Computed values

1. orthorhombic Mn2FeSn (space group Imm2, no. 44): r2SCAN with spin–orbit coupling anisotropy constant K 0.27 MJ/m³, magnetocrystalline anisotropy (MCA) 0.035 meV per magnetic atom